PbO (lead(II) oxide), sheet, -0.5% biaxial strain in its plane; MACE-MPA-0 (machine-learned potential); E_strain: 0.354 meV atom⁻¹; mean in-plane 2D stress (positive = tensile): -0.284 N/m
Sr2HfZrN4 (C2/m), +3% uniaxial strain along [100]; vdW-DF-C09; E_strain: 12.69 meV atom⁻¹; σ (uniaxial, tension positive): 9.505 GPa